At the rev-vdW-DF2 level, AlH2(iPr-amd) adsorbed on Al/Cu-terminated θ-CuAl2(101) (iPr-amd: N,N'-diisopropylacetamidinate) shows a shortest bond from adsorbate Al to surface Cu of 2.42 Å, a shortest bond from adsorbate Al to surface Al of 2.87 Å, a shortest bond from adsorbate N to surface Al of 2.13 Å, a shortest bond from adsorbate H to surface Cu of 1.70 Å, a shortest bond from adsorbate H to surface Al of 1.88 Å and a Al-C bond length within the adsorbate of 2.42 Å.